DFT results

- O1 Sc3 Zn1 (space group Pm-3m), partner: Mg(0001): DFT (PBEsol) DFT-PBEsol W_adh for the interface with Mg(0001) 1.98 J m⁻², PBEsol wetting ratio with Mg(0001) 1.57
- Sc3MgO (space group Pm-3m), partner: Mg(0001): DFT (PBEsol) DFT-PBEsol W_adh for the interface with Mg(0001) 1.97 J m⁻², PBEsol wetting ratio with Mg(0001) 1.57